At the r2SCAN+rVV10 level, the band of the Si-O stretch of O bonded to three Hf and Si (mixed with the bend of OH bonded to two Hf; 2 modes per cell) at the reacting site after the step O-H* + Si2Cl6 → O-Si(SiCl3)Cl2* + HCl (SiCl3 = trichlorosilyl) on hydroxylated m-HfO2(-111) (2.3 terminal OH and 2.3 μ-OH per nm²) (cell area 1.3 nm²) (remark: such values missed their lab check in r2SCAN+rVV10; the product may have lower forms) shows a lowest harmonic frequency in the band of 666 1/cm and a highest harmonic normal-mode frequency within the band of 681 1/cm.
According to r2SCAN+rVV10, the band of the Si-O stretch of OH bonded to Si (mixed with the bend of OH bonded to Si; motion of the slab's own bonds; the lower in wavenumber of 2 such; 2 modes per cell) at the reacting site after the step La-O-H* + HfCl4 → La-O-HfCl3* + HCl (earlier: LaCp3 binds at O-H and loses Cp as CpH, then H2O replaces the grafted group's Cp with OH, releasing CpH (twice)) on Q³ α-cristobalite SiO2(101) surface (4.9 SiOH nm⁻²) (cell area 1.6 nm²) (remark: such values missed their lab check in r2SCAN+rVV10; the product may have lower forms) has a lowest harmonic frequency in the band of 906 1/cm and a highest harmonic normal-mode frequency within the band of 914 1/cm.